We ran rev-vdW-DF2 on Pt in place of one N atom in the top plane of the TiN(100) surface (Pt relaxes off the site) and found that its Pt z-coordinate relative to the top atoms of the clean slab (positive towards vacuum) is 1.28 Å, its off-site relaxation distance of platinum is 1.28 Å, its shortest Pt–Ti distance is 2.64 Å, its Bader charge of the platinum atom is -1.16 e and its maximum host-atom displacement Δr_max is 0.13 Å.